{"compound": "Ru(EtCp)2 adsorbed on hydroxylated hexagonal La2O3(0001), with 10.0 OH per nm²", "system": "non-dissociative adsorption, θ = 0.83 nm⁻²", "method": "r²SCAN+rVV10", "remark": "one of several forms of this termination; the surface is metastable, as it has a lower form", "shortest H_ads–La_surf bond distance [angstrom]": 2.89, "largest Δr(Ru–C) upon adsorption [angstrom]": 0.020}